Calculated properties

| Formula | Space group | Functional | Remark | ω_max(Γ) [cm^-1] |
|---|---|---|---|---|
| trigonal BaPtWO6 | No. 149 | DFT (r2SCAN) | without LO-TO splitting | 762 |